| Formula | Symmetry | experiment | Method | Cohesive energy per atom [eV per atom] |
|---|---|---|---|---|
| ZnS | Cmcm | ZnS (zinc blende, F-43m): cohesive energy 609 kJ/mol | AFQMC | 2.816 |